When BeTiO3 (Amm2) is calculated with r2SCAN (remark: without LO-TO splitting), the highest phonon wavenumber at q = 0 (without LO–TO splitting) is 865 cm⁻¹.
We ran HSE06 on LaO₃H₃ (C2/m) and found that its calculated smallest direct band-gap energy Eg,dir is 5.30 eV, its mass density is 4.36 g/cm³ and its ΔE vs. competing phases is 114 meV atom⁻¹. In the lab, LaO3H3 (P63/m) shows a density of 4.44 g/cm³.
When the (111) surface of LaCuGe2 (Cmcm) is calculated with r2SCAN, the WF is 3.46 eV.
When Cs2P3 (Fmmm) is calculated with HSE06, the calculated Eg is 1.37 eV.
We ran a symmetry test for piezoelectricity on K₂SnF₆ (P4₂/mnm) and found that its maximum piezoelectric energy-harvesting FOM (e31,f)²/(ε_0ε_r) is 0.0 GPa, its hydrostatic charge constant (dh) is 0.0 pC/N, its largest shear piezoelectric strain constant is 0.0 pC/N and its max. thickness-shear k² is 0.0 %.
We ran r2SCAN on LaPt₆B₂ (P6/mmm) and found that its net magnetization is 0.00 μ_B/atom.
When MgMoN2 (P63/mmc) (temperature: 300) is calculated with Boltzmann equation in PET-MAD, on a structure that the potential relaxed and DFT didn't, the mean LTC at 300 K (phonon Boltzmann equation, machine-learned force field) is 45.28 W m⁻¹ K⁻¹, the highest principal lattice thermal conductivity at 300 K from the Peierls–Boltzmann equation with a machine-learned force field is 54.97 W m⁻¹ K⁻¹, the lattice thermal conductivity along the least conductive direction at 300 K (BTE, machine-learned potential) is 25.9 W m⁻¹ K⁻¹, the MLIP-based Boltzmann-transport lattice thermal conductivity anisotropy (highest/lowest direction) at 300 K is 2.12, the isotropic average of κl at 300 K in the absence of isotopic disorder (MLFF-based Boltzmann transport calculation) is 55.84 W m⁻¹ K⁻¹ and the avg. phonon linewidth/frequency (300 K, BTE, ML potential) is 0.4 %.
We ran r2SCAN on α-Li₇VN₄ and found that its net magnetization is 0.00 μ_B/atom.